First-principles data

Within optB88-vdW on rev-vdW-DF2 geometries, an ordered monolayer of the carboxylic acid C19H38O2 (R-COOH → RCOO* + ½ H2, R = octadecyl) on pristine (111) facet of Ag (molecules packed at 4.63 per nm², 1 to a cell) (remark: not checked against measurements) is found to have a monolayer formation energy per molecule from the uncoated substrate and the vapor (negative values favorable) of -2.42 eV.
Within BEEF-vdW on rev-vdW-DF2 geometries, an ordered monolayer of the amine C6H7N (R-NH2 → RNH2*, R = phenyl) on pristine anatase TiO₂(101) (molecules packed at 5.17 per nm², 2 to a cell) (remark: not checked against measurements) is found to have a monolayer formation energy per molecule from the uncoated substrate and the vapor (negative values favorable) of -0.48 eV.
Within optB88-vdW on rev-vdW-DF2 geometries, an ordered monolayer of the carboxylic acid C19H38O2 (R-COOH → RCOO* + ½ H2, R = octadecyl) on pristine (110) facet of W (molecules packed at 3.54 per nm², 1 to a cell) (remark: not checked against measurements; a carboxylate has bent over, and binds through its carbon too) is found to have a monolayer formation energy per molecule from the uncoated substrate and the vapor (negative values favorable) of -4.42 eV.
Within optB88-vdW on rev-vdW-DF2 geometries, an ordered monolayer of the thiol C2H6S (R-SH → RS* + H*, R = ethyl, H* on a surface anion) on bare m-HfO₂(001) surface (molecules packed at 3.79 per nm², 1 to a cell) (remark: not checked against measurements) is found to have a monolayer formation energy per molecule from the uncoated substrate and the vapor (negative values favorable) of -1.62 eV.
Within rev-vdW-DF2, an ordered monolayer of the carboxylic acid C12H24O3 (R-COOH → RCOO* + ½ H2, R = 11-hydroxyundecyl) on pristine (110) facet of Mo (molecules packed at 4.77 per nm², 1 to a cell) (remark: not checked against measurements; a carboxylate has bent over, and binds through its carbon too) is found to have a monolayer formation energy per molecule from the uncoated substrate and the vapor (negative values favorable) of -3.16 eV and a ΔE_rxn per unit area (vs uncoated surface + gas, negative if exothermic) of -15.1 eV/nm².
An ordered monolayer of the silanetriol C18H40O3Si (O-H* + R-Si(OH)3 → O-Si(OH)2R* + H2O, R = octadecyl) on β-Si₃N₄(0001) surface with 6.0 OH/nm² and 6.0 NH/nm² (molecules packed at 4 per nm², 2 to a cell) was studied in optB88-vdW on rev-vdW-DF2 geometries (remark: not checked against measurements; the silanes aren't cross-linked), where its monolayer formation energy per molecule from the uncoated substrate and the vapor (negative values favorable) equals -2.48 eV.
An ordered monolayer of the phosphonic acid C12H27O3P (R-PO(OH)2 → RPO3H* + ½ H2, R = dodecyl) on pristine (0001) facet of Co (molecules packed at 4.76 per nm², 1 to a cell) was studied in r²SCAN+rVV10 on rev-vdW-DF2 geometries (remark: not checked against measurements), where its monolayer formation energy per molecule from the uncoated substrate and the vapor (negative values favorable) equals -2.71 eV and its substrate work function before coating equals 5.12 eV.
An ordered monolayer of the phosphonic acid C8H19O3P (R-PO(OH)2 → RPO3H* + ½ H2, R = octyl) on bare Ru(0001) (3.17 molecules per nm², 1 per cell) was studied in r²SCAN+rVV10 on rev-vdW-DF2 geometries (remark: not checked against measurements), where its monolayer formation energy per molecule from the uncoated substrate and the vapor (negative values favorable) equals -2.86 eV and its substrate work function before coating equals 5.17 eV.
An ordered monolayer of the carboxylic acid C7H6O2 (R-COOH → RCOO* + ½ H2, R = phenyl) on pristine (111) facet of Cu (molecules packed at 4.55 per nm², 2 to a cell) was studied in rev-vdW-DF2 (remark: not checked against measurements), where its monolayer formation energy per molecule from the uncoated substrate and the vapor (negative values favorable) equals -1.00 eV, its ΔE_rxn per unit area (vs uncoated surface + gas, negative if exothermic) equals -4.6 eV/nm² and its substrate work function before coating equals 5.07 eV.
Within rev-vdW-DF2, an ordered monolayer of the alkyne C10H18 (R-C≡CH → RCC* + ½ H2, R = octyl) on pristine (111) facet of Au (molecules packed at 5.49 per nm², 2 to a cell) (remark: not checked against measurements; without the herringbone reconstruction) is found to have a monolayer formation energy per molecule from the uncoated substrate and the vapor (negative values favorable) of -0.41 eV, a ΔE_rxn per unit area (vs uncoated surface + gas, negative if exothermic) of -2.2 eV/nm² and a substrate work function before coating of 5.48 eV.
Within optB88-vdW on rev-vdW-DF2 geometries, an ordered monolayer of the amine C12H27N (R-NH2 → RNH2*, R = dodecyl) on adsorbate-free TiN(100) (molecules packed at 3.2 per nm², 2 to a cell) (remark: not checked against measurements) is found to have a monolayer formation energy per molecule from the uncoated substrate and the vapor (negative values favorable) of -2.27 eV.
An ordered monolayer of the phosphonic acid C2H7O3P (R-PO(OH)2 → RPO3H* + H*, R = ethyl, H* on a surface anion) on alpha-phase Al₂O₃ with a clean exposed (0001) plane (molecules packed at 3.41 per nm², 2 to a cell) was studied in rev-vdW-DF2 (remark: not checked against measurements; protons moved, so the layer isn't quite the equation's product; includes a rearrangement of the surface), where its monolayer formation energy per molecule from the uncoated substrate and the vapor (negative values favorable) equals -3.77 eV and its ΔE_rxn per unit area (vs uncoated surface + gas, negative if exothermic) equals -12.9 eV/nm².
Within r²SCAN+rVV10 on rev-vdW-DF2 geometries, an ordered monolayer of the thiol C2H6S (R-SH → RS* + ½ H2, R = ethyl) on pristine (110) facet of Ta (molecules packed at 3.72 per nm², 2 to a cell) (remark: not checked against measurements) is found to have a monolayer formation energy per molecule from the uncoated substrate and the vapor (negative values favorable) of -3.28 eV and a substrate work function before coating of 5.01 eV.
An ordered monolayer of the alkene C8H8 (Si-H* + R-CH=CH2 → Si-CH2CH2R*, R = phenyl) on Si(100)-(2×1), with one H on each dimer atom (3.38 molecules per nm², 2 per cell) was studied in BEEF-vdW on rev-vdW-DF2 geometries (remark: not checked against measurements), where its monolayer formation energy per molecule from the uncoated substrate and the vapor (negative values favorable) equals -1.42 eV.
An ordered monolayer of the carboxylic acid C19H38O2 (R-COOH → RCOO* + H*, R = octadecyl, H* on a surface anion) on adsorbate-free Cu₂O(111) (molecules packed at 3.23 per nm², 1 to a cell) was studied in rev-vdW-DF2 (remark: not checked against measurements; a non-stoichiometric surface may be more stable; protons moved, so the layer isn't quite the equation's product; includes a rearrangement of the surface), where its monolayer formation energy per molecule from the uncoated substrate and the vapor (negative values favorable) equals -2.88 eV and its ΔE_rxn per unit area (vs uncoated surface + gas, negative if exothermic) equals -9.3 eV/nm².
An ordered monolayer of the thiol C10H5F17S (R-SH → RS* + H*, R = 1H,1H,2H,2H-perfluorodecyl, H* on a surface anion) on bare wurtzite ZnO(10-10) (molecules packed at 1.99 per nm², 1 to a cell) was studied in optB88-vdW on rev-vdW-DF2 geometries (remark: not checked against measurements), where its monolayer formation energy per molecule from the uncoated substrate and the vapor (negative values favorable) equals -3.10 eV.